DFT results

Calculations on a surface Zn atom (bonded to 3 O and 2 F; 1.4 Å below the adsorbate-free surface's top heavy atom) beside intact adsorbed aniline on wurtzite ZnO(10-10) fluorinated to 11.9 F/nm² (surface coverage 0.75 nm⁻²) with r2SCAN ΔSCF on r2SCAN+rVV10 geometries (remark: its lab check passed, but had no case like this; the surface is metastable, as it has a lower form; a bond of the surface opens) yield a Zn 2p3/2 CLS relative to the substrate component of 0.16 eV, a Zn 2p3/2 BE shift from the substrate line (initial-state part only) of -0.52 eV and a relaxation contribution to the Zn 2p3/2 chemical shift with respect to the substrate peak of 0.68 eV.